formula	space group	case	theory	remark	result
reaction SiN(C(CH3)(NCH3))(CH3)* → Me-amd* + Si* on Ni-terminated δ-Ni2Si(100) (axes b < a < c)	-	Me-amd: N,N'-dimethylacetamidinate	harmonic transition-state theory on r2SCAN+rVV10//rev-vdW-DF2	the same calculation in rev-vdW-DF2 missed its lab check on barriers; the surface itself rearranges	log10(kf/s⁻¹) at 200 °C 6.0; log10(kf/s⁻¹) at 300 °C 7.1; log10(kf/s⁻¹) at 400 °C 7.9; log₁₀(k_−1/s⁻¹), reverse step, per site with θ = 1 for each reacting adsorbate, T = 300 °C 8.8
Ni₄Au₂Si₇	C2/m, monoclinic	r2SCAN-optimized geometry with lattice parameters b < c < a	r2SCAN + Boltzmann transport with a constant mean free path	this method missed its lab check; so anisotropic that a polycrystal's value can lie far from the mean	direction-averaged ordinary low-field Hall coefficient RH at 295 K (negative for electrons) 7.87 ×10⁻¹⁰ m³/C